Simulation summary

| Compound | Symmetry | Case | Method | Remark | Result |
|---|---|---|---|---|---|
| a shorted capacitor of polar (Pca21) Hf0.5Zr0.5O2 (001) between Mo(110) electrodes | - | 8 cation planes thick, ordered alloy, bcc Mo strained to fit the film, abrupt single-domain model, polarization counted from cubic fluorite, with 1/6 O added for each outermost cation at its top interface, at the top electrode | TASK on r2SCAN+rVV10 geometries | the same calculation in r2SCAN+rVV10 missed its lab check; includes any change in the interface's bonding | electron barrier with polarization pointing away from the electrode minus that with it pointing toward the electrode -0.08 eV |
| 4H-SiC | P6_3mc | Al_Si-C_i, 4H polytype, charge 0, spin 1/2, on the quasi-cubic site of Si, about Cs symmetry, nucleus: Al with 5 C at 1.94 to 2.17 Å, part of the defect, 2.17 Å from the atom with the most spin | HSE06 hybrid DFT | the isotropic part lacks core polarization | ²⁷Al Fermi contact coupling A_iso -6.20 MHz; axial part b of the aluminum-27 hyperfine interaction (A∥ = A_iso + 2b) -0.31 MHz |
| oxygen vacancy near the a-HfO2/a-SiO2 interface | - | 2.7 Å into the amorphous HfO2 from interface 1, total charge 0, reaction: the O vacancy + H2 → 2 H on its cations | HSE06 hybrid DFT | one path at one site in one model; an end point may not be fully relaxed; more than one step, with one saddle converged; not checked against measurements | transition-state energy, E_TS, with the bare neutral site and H2 in the gas phase as the energy zero 1.63 eV |
| Ni2H | P-3m1 | - | r2SCAN+rVV10//rev-vdW-DF2 | not checked against measurements | enthalpy of formation at 298 K from solid Ni and H2 gas at 1 bar (harmonic approximation) 0.016 eV atom⁻¹ |